{"compound": "GaZn2Ca4", "space_group": "R-3m", "method": "DFT-r2SCAN", "mean Bader charge on calcium atoms [e]": 1.24, "mean Bader charge on zinc atoms [e]": -1.69, "mean Bader charge on gallium atoms [e]": -1.58}
{"compound": "CoNi2Te4", "space_group": "Imma", "method": "DFT-r2SCAN", "mean Bader charge on nickel atoms [e]": 0.06, "mean Bader charge on cobalt atoms [e]": 0.15, "mean Bader charge on tellurium atoms [e]": -0.07}